Computed values

* a-SiO₂ surface at a coverage of 4.1 Si-CH₃ nm⁻², etch step (*O)3Si(CH3) + H2O(g) → (*O)3Si(OH) + CH4(g) (H2O replacing CH3), at the Si that starts bonded to O at 1.61, O at 1.64, O at 1.66 and C at 1.84 Å, whose 1.84 Å bond breaks, 1.45 nm² cell: r2SCAN+rVV10 (remark: not checked against measurements; one patch of a glass that a learned potential made; one site of one small amorphous model) E_ads of the reactant (negative if bound) -0.39 eV
* H-terminated Si(110), reaction CH3(g) + H* → CH4(g) (abstraction by a radical) at a surface Si atom, 1.25 nm² cell: rev-vdW-DF2//r2SCAN+rVV10 (remark: not checked against measurements) E_ads before reaction (negative = bound) -0.12 eV, ΔE from infinitely separated reactants to infinitely separated products -1.31 eV, energy of reaction with all products still adsorbed, relative to the isolated reactants -1.42 eV, energy change on desorption of the product molecule (adsorbed → gas) 0.11 eV